DFT results

Crystal & Symmetry & System & Method & Remark & Result \\
\hline
BaO8Cl2 & Fddd & neutral H interstitial, 44-atom cell & mBJ & - & net spin magnetisation per cell 1 Bohr magnetons; largest on-site spin moment 0.655 Bohr magnetons \\
scandium indium aluminum nitride (Sc₄InAl₂N₇) & R3̄m, no. 166 & Zn incorporated on the Al sublattice, 25% Zn doping & r²SCAN & doubtful: the moment doesn't fit the electron count, so bands are partly filled on this k-mesh & net spin magnetisation per cell 0.540 Bohr magnetons; largest on-site spin moment 0.288 Bohr magnetons \\
PbCd4S3Se2 & C2/m & Mn substituting for Cd (next to 3 S and 3 Se), 1 in 12 & HSE06+SOC & - & net spin magnetisation per cell 4.997 Bohr magnetons; largest on-site spin moment 4.539 Bohr magnetons; maximum on-site orbital magnetic moment (absolute value) 0.001 Bohr magnetons \\
sodium iron selenide (Na₂FeSe₂) & Ibam, no. 72 & neutral Fe interstitial, simulation box of 30 atoms & HSE & not the ground state & net spin magnetisation per cell 26 Bohr magnetons; largest on-site spin moment 3.482 Bohr magnetons \\
SbTe & P3̄m1, no. 164 & Cr incorporated on the Sb sublattice (site 3 of 3), 1-in-18 replacement & HSE06+D3(BJ) & doubtful: the moment doesn't fit the electron count, so bands are partly filled on this k-mesh & net spin magnetisation per cell 3.5 Bohr magnetons; largest on-site spin moment 3.787 Bohr magnetons \\
GaPSe4 & P-42c & As substituting for Se, 1 in 32 & LDA & - & net spin magnetisation per cell 1 Bohr magnetons; largest on-site spin moment 0.114 Bohr magnetons \\
rubidium manganese selenide (Rb₂Mn₃Se₄) & Ibam, no. 72 & neutral Rb interstitial, simulation box of 36 atoms & HLE16 & not the ground state & net spin magnetisation per cell 59 Bohr magnetons; largest on-site spin moment 4.557 Bohr magnetons \\
strontium copper manganese selenide (SrCuMnSe₃) & P2₁/m, no. 11 & neutral missing Se atom (next to 3 Mn), simulation box of 24 atoms & HSEsol & - & net spin magnetisation per cell 18 Bohr magnetons; largest on-site spin moment 4.434 Bohr magnetons \\
titanite-type CaGe₂O₅ & C2/c, no. 15 & Ir incorporated on the Ca sublattice, 1-in-4 replacement & r²SCAN & - & net spin magnetisation per cell 1 Bohr magnetons; largest on-site spin moment 0.596 Bohr magnetons \\
Al₃Ga₃PAs₅ & Pm, no. 6 & neutral missing Ga atom (next to 3 As and 1 P), simulation box of 24 atoms & r²SCAN & - & net spin magnetisation per cell 1.043 Bohr magnetons; largest on-site spin moment 0.292 Bohr magnetons \\
TlCuHfS3 & Cmcm & Br substituting for S (3-fold site), 1 in 18 & GGA-PBEsol & doubtful & net spin magnetisation per cell 0.110 Bohr magnetons; largest on-site spin moment 0.020 Bohr magnetons \\
TiSi4C5 & I-4 & neutral Ti vacancy, 40-atom cell & PBEsol+SOC & - & net spin magnetisation per cell 2 Bohr magnetons; largest on-site spin moment 0.206 Bohr magnetons; maximum on-site orbital magnetic moment (absolute value) 0.000 Bohr magnetons \\
thallium cobalt chloride (Tl₃CoCl₅) & I4/mcm, no. 140 & neutral missing Tl atom (10-fold site), simulation box of 36 atoms & r²SCAN & - & net spin magnetisation per cell 13 Bohr magnetons; largest on-site spin moment 2.606 Bohr magnetons \\
cobalt copper fluoride (CoCuF₆) & R3̄, no. 148 & Rh incorporated on the Co sublattice, 1-in-4 replacement & r²SCAN & - & net spin magnetisation per cell 20 Bohr magnetons; largest on-site spin moment 3.256 Bohr magnetons \\
half-Heusler PtTiGe & F4̄3m, no. 216 & Zr incorporated on the Pt sublattice, 1-in-8 replacement & LDA & doubtful: the moment doesn't fit the electron count, so bands are partly filled on this k-mesh & net spin magnetisation per cell 2.263 Bohr magnetons; largest on-site spin moment 0.357 Bohr magnetons \\
Bi2MoO6 & P42/mnm & Sn substituting for Bi, 12.5% Sn & GGA-PBEsol & doubtful: the moment doesn't fit the electron count, so bands are partly filled on this k-mesh & net spin magnetisation per cell 0.555 Bohr magnetons; largest on-site spin moment 0.119 Bohr magnetons \\
beryllium cadmium sulfide (BeCd₃S₄) & P4̄3m, no. 215 & Sb incorporated on the S sublattice, 1-in-16 replacement & r²SCAN & - & net spin magnetisation per cell 1 Bohr magnetons; largest on-site spin moment 0.210 Bohr magnetons \\
L12 SnPt₃ & - & Ru incorporated on the Sn sublattice, 1-in-8 replacement & HSE & doubtful & net spin magnetisation per cell 5.562 Bohr magnetons \\
Al₆BAs₇ & R3m, no. 160 & neutral missing As atom (site 4 of 7), simulation box of 56 atoms & r²SCAN & doubtful & net spin magnetisation per cell 1 Bohr magnetons \\
AlSb & F-43m & Cr substituting for Al, 1 in 16 & LDA & - & net spin magnetisation per cell 3 Bohr magnetons; largest on-site spin moment 3.014 Bohr magnetons \\
aluminum hafnium niobium oxide (AlHfNbO₆) & P4₂nm, no. 102 & N incorporated on the O sublattice (site 1 of 3), 4.17% N doping & r2SCAN+D3(BJ)-ATM & - & net spin magnetisation per cell 1 Bohr magnetons; largest on-site spin moment 0.687 Bohr magnetons \\
CmSe2 & P4/nmm & Te substituting for Se (8-fold site), 1 in 16 & HISS & - & net spin magnetisation per cell 55.98 Bohr magnetons; largest on-site spin moment 6.862 Bohr magnetons \\
2H-WS₂ & P6₃/mmc, no. 194 & Zn incorporated on the W sublattice, 1-in-8 replacement & r2SCAN+D3(BJ) & doubtful: the moment doesn't fit the electron count, so bands are partly filled on this k-mesh & net spin magnetisation per cell 0.559 Bohr magnetons; largest on-site spin moment 0.149 Bohr magnetons \\
Ga4Al2N5P & Cm & neutral N vacancy (site 3 of 5), 36-atom cell & AM05 & doubtful & net spin magnetisation per cell 0.406 Bohr magnetons; largest on-site spin moment 0.038 Bohr magnetons \\